Task: estimate the Tersoff (force field) result for zincblende GaN (No. 216) (under +4.5% shear between [110] and [001]).
Answer: total energy per atom referenced to zero strain 9.222 meV/atom and shear stress τ 5.773 GPa

Task: estimate the SevenNet-0 (machine-learned potential) result for BaRh3B2 (P6/mmm) (-2% biaxial strain in the (0001) plane).
Answer: total energy per atom referenced to zero strain 6.984 meV/atom and mean in-plane stress σ$_∥$ (positive = tensile) -3.738 GPa

Task: estimate the MACE-MPA-0 (machine-learned potential) result for C40 VSi2 (P6222) (+1% biaxial strain in the (11-20) plane).
Answer: total energy per atom referenced to zero strain 3.882 meV/atom and mean in-plane stress σ$_∥$ (positive = tensile) 4.802 GPa

Q: What does PET-OMat-S (machine-learned potential) give for Cu$_2$SiO$_4$ (No. 122) (ε$_{biax}$ = +1.6% in the (001) plane, all other strains zero)?
A: The total energy per atom referenced to zero strain is 5.765 meV/atom and the mean in-plane stress σ$_∥$ (positive = tensile) is 4.850 GPa.

Q: What does optPBE-vdW give for ZrSe$_3$ (No. 11) (+2% [010] uniaxial strain, lateral dimensions fixed)?
A: The total energy per atom referenced to zero strain is 3.435 meV/atom and the uniaxial stress σ (positive in tension) is 2.195 GPa.

Q: What does SevenNet-0+D3(BJ) (machine-learned potential) give for B5P3Sb2 (R3m) (+3% biaxial strain in the (0001) plane)?
A: The total energy per atom referenced to zero strain is 20.26 meV/atom and the mean in-plane stress σ$_∥$ (positive = tensile) is 7.634 GPa.

Q: What does MACE-MPA-0 (machine-learned potential) give for Nb2Pd3 (Immm) (+3% uniaxial strain along [010])?
A: The total energy per atom referenced to zero strain is 6.767 meV/atom and the uniaxial stress σ (positive in tension) is 4.605 GPa.

Task: estimate the SCAN+rVV10 result for wurtzite BeTe (P63mc) (+1.2% biaxial strain in the (0001) plane).
Answer: total energy per atom referenced to zero strain 2.968 meV/atom and mean in-plane stress σ$_∥$ (positive = tensile) 1.722 GPa

Q: What does MACE-MPA-0 (machine-learned potential) give for hexagonal FeGe (ε$_{biax}$ = +3% in the (10-10) plane, all other strains zero)?
A: The total energy per atom referenced to zero strain is 21.21 meV/atom and the mean in-plane stress σ$_∥$ (positive = tensile) is 7.171 GPa.

Q: What does PET-OMAD-S (machine-learned potential) give for Cd$_2$MgSe$_3$ (No. 36) ((001) biaxial strain, ε = -2%)?
A: The total energy per atom referenced to zero strain is 5.369 meV/atom and the mean in-plane stress σ$_∥$ (positive = tensile) is -1.571 GPa.

Q: What does PBEsol give for NbSc$_2$LiO$_6$ (No. 146) ((0001) biaxial strain, ε = +1.5%)?
A: The total energy per atom referenced to zero strain is 4.865 meV/atom and the mean in-plane stress σ$_∥$ (positive = tensile) is 4.483 GPa.

Q: What does HSE06 give for Sn$_4$SSe$_3$ (No. 166) (-1.2% strain applied along the [1-100] axis)?
A: The total energy per atom referenced to zero strain is 0.746 meV/atom and the uniaxial stress σ (positive in tension) is -0.755 GPa.

Q: What does PET-OMat-S (machine-learned potential) give for face-centered cubic Pd ((110) biaxial strain, ε = +0.8%)?
A: The total energy per atom referenced to zero strain is 1.349 meV/atom and the mean in-plane stress σ$_∥$ (positive = tensile) is 1.767 GPa.

Task: estimate the SCAN+rVV10 result for Al$_4$SrO$_7$ (No. 15) ((001) biaxial strain, ε = +1%).
Answer: total energy per atom referenced to zero strain 1.655 meV/atom and mean in-plane stress σ$_∥$ (positive = tensile) 2.168 GPa

Task: estimate the rVV10 result for Sn3S2Se4 (P-3m1) (+4.5% biaxial strain in the (0001) plane, other dimensions held).
Answer: total energy per atom referenced to zero strain 37.12 meV/atom and mean in-plane stress σ$_∥$ (positive = tensile) 4.571 GPa

Task: estimate the PET-OMAD-S (machine-learned potential) result for In$_6$Ir (No. 123) ((001) biaxial strain, ε = -2%).
Answer: total energy per atom referenced to zero strain 6.413 meV/atom and mean in-plane stress σ$_∥$ (positive = tensile) -2.125 GPa